First-principles data

- Al₃MgY₄ (space group #123): DFT (r2SCAN) imaginary part of the dielectric constant due to interband transitions at 3 eV 14, imaginary part of the dielectric constant due to interband transitions at 5 eV 4.0
- AuPtPdMg (space group #47): DFT (r2SCAN) imaginary part of the dielectric constant due to interband transitions at 3 eV 11, imaginary part of the dielectric constant due to interband transitions at 5 eV 5.5
- ZrCaAs₂ (space group #166): DFT (r2SCAN) imaginary part of the dielectric constant due to interband transitions at 3 eV 6.4, imaginary part of the dielectric constant due to interband transitions at 5 eV 10
- ordered Hf₀.₅Zr₀.₅B₂ (space group #47): DFT (r2SCAN) imaginary part of the dielectric constant due to interband transitions at 0.5 eV 18, imaginary part of the dielectric constant due to interband transitions at 0.75 eV 23, imaginary part of the dielectric constant due to interband transitions at 1 eV 26, imaginary part of the dielectric constant due to interband transitions at 1.25 eV 27, imaginary part of the dielectric constant due to interband transitions at 1.5 eV 26, imaginary part of the dielectric constant due to interband transitions at 2 eV 21
- AlGaAuCa (space group #12): DFT (r2SCAN) imaginary part of the dielectric constant due to interband transitions at 0.5 eV 33, imaginary part of the dielectric constant due to interband transitions at 0.75 eV 30, imaginary part of the dielectric constant due to interband transitions at 1 eV 22, imaginary part of the dielectric constant due to interband transitions at 1.25 eV 21, imaginary part of the dielectric constant due to interband transitions at 1.5 eV 23, imaginary part of the dielectric constant due to interband transitions at 2 eV 23
- Cu₂SrGe₂ (space group #129): DFT (r2SCAN) imaginary part of the dielectric constant due to interband transitions at 3 eV 8.0, imaginary part of the dielectric constant due to interband transitions at 5 eV 7.6
- ordered HfAs₀.₅P₀.₅ (space group #194): DFT (r2SCAN) imaginary part of the dielectric constant due to interband transitions at 0.5 eV 50, imaginary part of the dielectric constant due to interband transitions at 0.75 eV 40, imaginary part of the dielectric constant due to interband transitions at 1 eV 34, imaginary part of the dielectric constant due to interband transitions at 1.25 eV 29, imaginary part of the dielectric constant due to interband transitions at 1.5 eV 25, imaginary part of the dielectric constant due to interband transitions at 2 eV 15
- SnZnCu₆ (space group #187): DFT (r2SCAN) imaginary part of the dielectric constant due to interband transitions at 0.5 eV 91, imaginary part of the dielectric constant due to interband transitions at 0.75 eV 69, imaginary part of the dielectric constant due to interband transitions at 1 eV 28, imaginary part of the dielectric constant due to interband transitions at 1.25 eV 12, imaginary part of the dielectric constant due to interband transitions at 1.5 eV 8.0, imaginary part of the dielectric constant due to interband transitions at 2 eV 5.2
- LaPtZn4 (space group Pmma): DFT (r2SCAN) imaginary part of the dielectric constant due to interband transitions at 3 eV 10, imaginary part of the dielectric constant due to interband transitions at 5 eV 7.4
- Ga₄Y₃ (space group #63): DFT (r2SCAN) imaginary part of the dielectric constant due to interband transitions at 3 eV 14, imaginary part of the dielectric constant due to interband transitions at 5 eV 9.4
- RuScH (space group #51): DFT (r2SCAN) imaginary part of the dielectric constant due to interband transitions at 0.5 eV 7.7, imaginary part of the dielectric constant due to interband transitions at 0.75 eV 12, imaginary part of the dielectric constant due to interband transitions at 1 eV 28, imaginary part of the dielectric constant due to interband transitions at 1.25 eV 18, imaginary part of the dielectric constant due to interband transitions at 1.5 eV 25, imaginary part of the dielectric constant due to interband transitions at 2 eV 20
- BiSb (space group P2/m): r2SCAN+rVV10 imaginary part of the dielectric constant due to interband transitions at 3 eV 11, imaginary part of the dielectric constant due to interband transitions at 5 eV 4.1
- Ga₃Au₄CuCa₂ (space group #115): DFT (r2SCAN) imaginary part of the dielectric constant due to interband transitions at 3 eV 5.8, imaginary part of the dielectric constant due to interband transitions at 5 eV 6.1
- Al₇Ag₂Y₃ (space group #166): DFT (r2SCAN) imaginary part of the dielectric constant due to interband transitions at 0.5 eV 46, imaginary part of the dielectric constant due to interband transitions at 0.75 eV 24, imaginary part of the dielectric constant due to interband transitions at 1 eV 24, imaginary part of the dielectric constant due to interband transitions at 1.25 eV 26, imaginary part of the dielectric constant due to interband transitions at 1.5 eV 28, imaginary part of the dielectric constant due to interband transitions at 2 eV 30
- Ga₉Rh₂Mg₃ (space group #71): DFT (r2SCAN) imaginary part of the dielectric constant due to interband transitions at 0.5 eV 64, imaginary part of the dielectric constant due to interband transitions at 0.75 eV 45, imaginary part of the dielectric constant due to interband transitions at 1 eV 37, imaginary part of the dielectric constant due to interband transitions at 1.25 eV 30, imaginary part of the dielectric constant due to interband transitions at 1.5 eV 30, imaginary part of the dielectric constant due to interband transitions at 2 eV 30
- RuCoLaB₂ (space group #119): DFT (r2SCAN) imaginary part of the dielectric constant due to interband transitions at 3 eV 12, imaginary part of the dielectric constant due to interband transitions at 5 eV 7.3